Simulation summary

Task: estimate the HSE result for zinc-site gold in indium gallium zinc oxide (ZnInGaO4) in R3m.
Answer: 0–0 transition energy for hole capture starting from charge state 0 1.99 eV, relaxation energy for hole capture in charge state 0 1.20 eV, avg. phonon energy (h⁺ capture at q = 0) 51 meV, lower limit of the Huang-Rhys parameter for hole capture at q = 0 23.6, ΔEb (classical, nonradiative hole capture, q = 0) 0.13 eV and peak emission energy Eem for hole capture at charge 0 (if radiative) 0.79 eV

Task: estimate the HSE06 on r2SCAN geometries result for an O atom (bonded to 1 In, 1 Ga and 2 Zn; 3.64 Å from the defect) at an O vacancy holding two H (charge +2; as one H on metal and a hydroxyl; the missing O was bonded to 4 In; nearest metals In at 2.0 Å, In at 2.2 Å, In at 2.3 Å, In at 2.5 Å and Ga at 3.5 Å) in amorphous oxide with a metal composition of In:Ga:Zn = 3:1:2 (remark: such values missed their lab check; a learned potential made the glass; includes a lasting rearrangement of the glass).
Answer: ¹⁷O quadrupolar coupling constant C_Q -2.17 MHz